{"formula": "trigonal Nb₂Se₃", "sg": "P3m1", "case": "two-dimensional structure, layer count 3", "xc": "HISS", "remark": "doubtful", "work function Φ [eV]": 5.45}
{"formula": "rhombohedral Co₂Ir₃(101̄1) surface", "sg": "R3̄m", "case": "4.6 Å thick layer", "xc": "r²SCAN", "work function Φ [eV]": 5.03}
{"formula": "Pd₄Si", "case": "(101)-oriented film, ~9 Å thick, outermost Pd replaced by Au", "xc": "GGA-PBEsol", "work function Φ [eV]": 4.97}
{"formula": "monoclinic NbPd₈Ti₂(001) surface", "sg": "C2/m", "case": "18.0 Å thick layer", "xc": "r2SCAN+D3(BJ)-ATM", "work function Φ [eV]": 4.01}
{"formula": "tetragonal AuIn₂Sc₃(101) surface", "sg": "P4/mmm", "case": "12.7 Å thick layer", "xc": "r²SCAN", "work function Φ [eV]": 3.69}
{"formula": "ScPtIn2", "sg": "I4/mmm", "case": "(100) surface, 11.2 Å film", "xc": "GGA-PBEsol", "work function Φ [eV]": 4.06}
{"formula": "Mg2ZrTi", "sg": "P4mm", "case": "(110) surface, 8.4 Å film", "xc": "LDA", "work function Φ [eV]": 3.73}
{"formula": "Hf2BN", "sg": "Cmcm", "case": "(001) surface, 9.5 Å film", "xc": "r2SCAN+SOC", "work function Φ [eV]": 3.59}
{"formula": "rhombohedral Al₄PdSi(112̄0) surface", "sg": "R3̄m", "case": "4.2 Å thick layer", "xc": "GGA-PBEsol", "work function Φ [eV]": 4.51}
{"formula": "In3Te", "sg": "Pnma", "case": "(001) surface, 9.7 Å film", "xc": "GGA-PBEsol", "work function Φ [eV]": 3.95}
{"formula": "InSn", "sg": "P-6m2", "case": "(11-20) surface, 19.4 Å film", "xc": "optPBE-vdW", "remark": "doubtful: the cells may differ in a second way, such as a distortion that only some of them made, so their differences needn't come from the stated change", "work function Φ [eV]": 4.11}
{"formula": "orthorhombic perovskite sodium iron trifluoride(001) surface", "case": "8.1 Å thick layer", "xc": "GGA-PBEsol", "work function Φ [eV]": 3.50}